Q: What does DFT-r2SCAN give for SbVC2 [P63mc]?
A: The ΔHf is 0.73 eV atom⁻¹.

Q: What does DFT-PBEsol give for La2YScO6 [P3m1, trigonal]?
A: The ΔHf is -3.49 eV atom⁻¹.